First-principles data

1. triclinic Ag24F48Mg7Sc in P-1, #2: DFT-r2SCAN mass density 5.79 g/cc, energy above the convex hull of competing phases 30 meV atom⁻¹, E_coh 3.63 eV atom⁻¹, electronic DOS g(E_F) 0.24 per eV per atom
2. trigonal FeO36Zn35 in P3m1, #156: DFT-r2SCAN mass density 5.69 g/cc, energy above the convex hull of competing phases 6 meV atom⁻¹, E_coh 3.83 eV atom⁻¹, electronic DOS g(E_F) 0.09 per eV per atom
3. rhombohedral CaCu6F2O6 in R-3m, #166: DFT-r2SCAN mass density 4.59 g/cc, E_coh 4.15 eV atom⁻¹, electronic DOS g(E_F) 0.187 per eV per atom
4. orthorhombic La2Ni9Sb in Cmmm, #65: DFT-r2SCAN mass density 8.65 g/cc, E_coh 4.66 eV atom⁻¹, electronic DOS g(E_F) 0.65 per eV per atom
5. orthorhombic Au2Na3Sn in Fmm2, #42: DFT-r2SCAN mass density 6.91 g/cc, energy above the convex hull of competing phases 26 meV atom⁻¹, electronic DOS g(E_F) 0.24 per eV per atom
6. orthorhombic CrFe4 in Fmmm, #69: DFT-r2SCAN mass density 7.92 g/cc, energy above the convex hull of competing phases 99 meV atom⁻¹, E_coh 4.33 eV atom⁻¹, electronic DOS g(E_F) 0.67 per eV per atom
7. Zn2P2S6 in R-3: r²SCAN+rVV10 mass density 3.25 g/cc, E_coh 3.42 eV atom⁻¹; vs measured: Zn2P2S6 (monoclinic, C2/m): density = 3.207 g/cm³ (calculated from X-ray cell)
8. Sc4Te5Se in C2/m: r²SCAN+rVV10 mass density 5.23 g/cc, energy above the convex hull of competing phases 90 meV atom⁻¹, E_coh 4.65 eV atom⁻¹, electronic DOS g(E_F) 0.17 per eV per atom
9. orthorhombic Mn16O31S in Fmm2, #42: r²SCAN+U mass density 5.14 g/cc, energy above the convex hull of competing phases 155 meV atom⁻¹, electronic DOS g(E_F) 0.04 per eV per atom
10. sylvanite (AgAuTe4): r²SCAN+rVV10 mass density 7.95 g/cc, energy above the convex hull of competing phases -19 meV atom⁻¹, E_coh 2.88 eV atom⁻¹, electronic DOS g(E_F) 0.04 per eV per atom; vs measured: density = 8.161 g/cm³ (sylvanite)
11. monoclinic InNb3O9 in Cc, #9: r²SCAN+rVV10 mass density 5.63 g/cc, energy above the convex hull of competing phases 36 meV atom⁻¹, E_coh 6.44 eV atom⁻¹
12. monoclinic InNbO4 in P2/c, #13: DFT-r2SCAN mass density 6.22 g/cc, energy above the convex hull of competing phases -54 meV atom⁻¹, E_coh 5.88 eV atom⁻¹
13. orthorhombic O9Te2V2 in Fdd2, #43: DFT-r2SCAN mass density 4.80 g/cc, energy above the convex hull of competing phases -2 meV atom⁻¹, E_coh 4.86 eV atom⁻¹
14. GeSi2Se6 in C2/c: r²SCAN+rVV10 mass density 4.28 g/cc, energy above the convex hull of competing phases 54 meV atom⁻¹, E_coh 3.70 eV atom⁻¹
15. tetragonal CaGa6Zn in P4/mmm, #123: DFT-r2SCAN mass density 5.68 g/cc, energy above the convex hull of competing phases 19 meV atom⁻¹, E_coh 2.83 eV atom⁻¹, electronic DOS g(E_F) 0.22 per eV per atom
16. Ba2NdSbO6 in R-3: DFT-r2SCAN mass density 6.68 g/cc, energy above the convex hull of competing phases -89 meV atom⁻¹
17. trigonal O6Sc2Te in P321, #150: DFT-r2SCAN mass density 4.88 g/cc, energy above the convex hull of competing phases -77 meV atom⁻¹, E_coh 5.74 eV atom⁻¹
18. monoclinic BiCrO3: r²SCAN+rVV10 mass density 8.77 g/cc, energy above the convex hull of competing phases 8 meV atom⁻¹, E_coh 4.88 eV atom⁻¹; vs measured: density = 8.715 g/cm³ (perovskite, from unit-cell volume)
19. rhombohedral BiO3Tm in R3c, #161: DFT-r2SCAN mass density 9.25 g/cc, energy above the convex hull of competing phases 42 meV atom⁻¹
20. Te2Se in P63mc: rev-vdW-DF2 mass density 6.17 g/cc, energy above the convex hull of competing phases 45 meV atom⁻¹
21. β-Ca2O4Si: DFT-r2SCAN mass density 3.33 g/cc, energy above the convex hull of competing phases 14 meV atom⁻¹, E_coh 6.20 eV atom⁻¹; vs measured: density = 3.28 g/cm³ (β, 293 K)
22. monoclinic FeNbO4 in C2/m, #12: r²SCAN+rVV10 mass density 4.65 g/cc, energy above the convex hull of competing phases 18 meV atom⁻¹, E_coh 6.27 eV atom⁻¹
23. CaMoN2 in P63/mmc, no spin: DFT-r2SCAN mass density 6.07 g/cc, E_coh 5.41 eV atom⁻¹
24. CaScNi in Cmcm: DFT-r2SCAN mass density 3.29 g/cc, energy above the convex hull of competing phases 78 meV atom⁻¹, E_coh 3.82 eV atom⁻¹, electronic DOS g(E_F) 0.86 per eV per atom
25. orthorhombic O5Sr2Y2 in Cmcm, #63: DFT-r2SCAN mass density 5.16 g/cc, energy above the convex hull of competing phases 42 meV atom⁻¹, E_coh 6.33 eV atom⁻¹
26. NbGeSb in P4/nmm: DFT (LDA) mass density 8.69 g/cc, energy above the convex hull of competing phases -35 meV atom⁻¹, electronic DOS g(E_F) 0.25 per eV per atom
27. triclinic GeHf3O12Sr4 in P-1, #2: DFT-r2SCAN mass density 7.36 g/cc, energy above the convex hull of competing phases 20 meV atom⁻¹, E_coh 6.56 eV atom⁻¹
28. stillwellite-type BBaO5P: DFT-r2SCAN mass density 4.18 g/cc, energy above the convex hull of competing phases -24 meV atom⁻¹, E_coh 6.13 eV atom⁻¹
29. rhombohedral CdKN3O6 in R3, #146: r²SCAN+rVV10 mass density 3.30 g/cc, energy above the convex hull of competing phases 112 meV atom⁻¹, E_coh 3.82 eV atom⁻¹
30. PbY4Te3 in I4/mmm: r²SCAN+rVV10 mass density 6.67 g/cc, energy above the convex hull of competing phases 1 meV atom⁻¹, E_coh 4.92 eV atom⁻¹, electronic DOS g(E_F) 0.39 per eV per atom
31. Ta4MoC4 in I4/m: DFT-PBEsol mass density 13.68 g/cc, energy above the convex hull of competing phases -8 meV atom⁻¹, electronic DOS g(E_F) 0.24 per eV per atom
32. SrSnGeO5 in P-1: DFT-r2SCAN mass density 5.50 g/cc, energy above the convex hull of competing phases -21 meV atom⁻¹, E_coh 5.15 eV atom⁻¹